First-principles data

Calculations on C15H10N2OS in P-1 with r2SCAN + SOC yield a r2SCAN band gap with spin-orbit coupling of 2.35 eV. Calculations on monoclinic AgSe2 in C2/m, no. 12 with r2SCAN+rVV10 yield a smallest selenium–selenium separation d_min of 2.31 Å and a closest Ag–Se contact distance of 2.66 Å.